## RbBa2Ni2F11 (I4/mmm)
r²SCAN+U results
number of electrons in occupied 2p states per F atom: 5.7
band center ε_2p − E_VBM of occupied F states: -2.55 eV

## orthorhombic Ca(HF2)F (No. 64)
r²SCAN results
number of electrons in occupied 1s states per H atom: 0.3
band center ε_1s − E_VBM of occupied H states: -5.66 eV
number of electrons in occupied 2p states per F atom: 5.7
band center ε_2p − E_VBM of occupied F states: -1.41 eV

## orthorhombic La6Zn5Bi (No. 65)
r²SCAN results
number of electrons in occupied 6s states per Bi atom: 1.6
occupied Bi 6s band center relative to the Fermi level: -10.94 eV
number of electrons in occupied 6p states per Bi atom: 3.6
occupied Bi 6p band center relative to the Fermi level: -2.43 eV

## Rb2SrNiF6 (Fm-3m)
r²SCAN+U results
number of electrons in occupied 4p states per Rb atom: 6.0
band center ε_4p − E_VBM of occupied Rb states: -8.57 eV
number of electrons in occupied 3d states per Ni atom: 8.1
band center ε_3d − E_VBM of occupied Ni states: -1.30 eV
number of electrons in occupied 2p states per F atom: 5.8
band center ε_2p − E_VBM of occupied F states: -2.40 eV

## orthorhombic Ir2ZnSn2 (No. 71)
r²SCAN results
number of electrons in occupied 5p states per Sn atom: 2.7
occupied Sn 5p band center relative to the Fermi level: -4.44 eV

## monoclinic Mg3PtSn (No. 12)
r²SCAN results
number of electrons in occupied 5d states per Pt atom: 9.4
occupied Pt 5d band center relative to the Fermi level: -3.46 eV
number of electrons in occupied 5s states per Sn atom: 1.7
occupied Sn 5s band center relative to the Fermi level: -7.35 eV
number of electrons in occupied 5p states per Sn atom: 3.7
occupied Sn 5p band center relative to the Fermi level: -2.67 eV

## rhombohedral CaScTe2 (No. 166)
r²SCAN+rVV10 results
number of electrons in occupied 3d states per Sc atom: 1.9
occupied Sc 3d band center relative to the Fermi level: -2.77 eV
number of electrons in occupied 5s states per Te atom: 1.8
occupied Te 5s band center relative to the Fermi level: -12.58 eV
number of electrons in occupied 5p states per Te atom: 5.0
occupied Te 5p band center relative to the Fermi level: -4.21 eV

## monoclinic RbLiSO3·2H2O (No. 8)
r²SCAN results
number of electrons in occupied 2p states per O atom: 5.0
band center ε_2p − E_VBM of occupied O states: -3.79 eV

## orthorhombic NdIrGe2 (No. 71)
r²SCAN results
number of electrons in occupied 4p states per Ge atom: 2.7
occupied Ge 4p band center relative to the Fermi level: -3.18 eV

## rhombohedral SrIrPd2Ga4 (No. 166)
r²SCAN results
number of electrons in occupied 4p states per Ga atom: 2.2
occupied Ga 4p band center relative to the Fermi level: -3.48 eV

## Cd6RhO8 (Fm-3m)
r²SCAN results
number of electrons in occupied 4d states per Cd atom: 9.9
occupied Cd 4d band center relative to the Fermi level: -7.44 eV
number of electrons in occupied 4d states per Rh atom: 7.0
occupied Rh 4d band center relative to the Fermi level: -2.96 eV
number of electrons in occupied 2p states per O atom: 5.2
occupied O 2p band center relative to the Fermi level: -3.08 eV

## triclinic CrPd6Pt2 (No. 2)
r²SCAN results
number of electrons in occupied 3d states per Cr atom: 4.8
occupied Cr 3d band center relative to the Fermi level: -1.97 eV
number of electrons in occupied 4d states per Pd atom: 9.3
occupied Pd 4d band center relative to the Fermi level: -2.69 eV
number of electrons in occupied 5d states per Pt atom: 8.9
occupied Pt 5d band center relative to the Fermi level: -3.26 eV

## tetragonal Ba2UPuO6 (No. 87)
r²SCAN+U results
number of electrons in occupied 5p states per Ba atom: 5.9
band center ε_5p − E_VBM of occupied Ba states: -13.32 eV
number of electrons in occupied 6d states per U atom: 1.6
band center ε_6d − E_VBM of occupied U states: -4.90 eV
number of electrons in occupied 5f states per U atom: 2.6
band center ε_5f − E_VBM of occupied U states: -2.54 eV

## monoclinic LaPt3Au9 (No. 12)
r²SCAN results
number of electrons in occupied 5d states per La atom: 1.9
occupied La 5d band center relative to the Fermi level: -3.88 eV
number of electrons in occupied 4f states per La atom: 0.2
occupied La 4f band center relative to the Fermi level: -2.67 eV
number of electrons in occupied 5d states per Pt atom: 9.1
occupied Pt 5d band center relative to the Fermi level: -2.91 eV

## monoclinic Ca3Zn2In4 (No. 12)
r²SCAN results
number of electrons in occupied 3d states per Zn atom: 10
occupied Zn 3d band center relative to the Fermi level: -7.58 eV
number of electrons in occupied 5s states per In atom: 1.3
occupied In 5s band center relative to the Fermi level: -5.84 eV
number of electrons in occupied 5p states per In atom: 3.0
occupied In 5p band center relative to the Fermi level: -2.28 eV

## orthorhombic CsAg2SbSe4 (No. 23)
r²SCAN+rVV10 results
number of electrons in occupied 5p states per Cs atom: 6.0
band center ε_5p − E_VBM of occupied Cs states: -8.08 eV
number of electrons in occupied 4d states per Ag atom: 9.8
band center ε_4d − E_VBM of occupied Ag states: -3.76 eV
number of electrons in occupied 5s states per Sb atom: 1.4
band center ε_5s − E_VBM of occupied Sb states: -10.99 eV